Computed values

Formula & Functional & Remark & Result \\
\hline
amorphous GeTeSe (atomic ratio Ge:Te:Se = 26:34:40) & r²SCAN+rVV10 & a learned potential made the glass & harmonic lattice specific heat CV at 100 K 0.193 J/(g K); harmonic lattice specific heat CV at 150 K 0.225 J/(g K); harmonic lattice specific heat CV at 200 K 0.241 J/(g K); harmonic lattice specific heat CV at 250 K 0.249 J/(g K); harmonic lattice specific heat CV at room temperature 0.254 J/(g K); harmonic lattice specific heat CV at 400 K 0.259 J/(g K) \\
amorphous Zn–In–W–O (30.5 at.% Zn, 10.6 at.% In, 3.1 at.% W and 55.8 at.% O) & r²SCAN+rVV10 & a learned potential made the glass & dielectric constant (electronic part) 4.39; static dielectric constant ε0 15.9 \\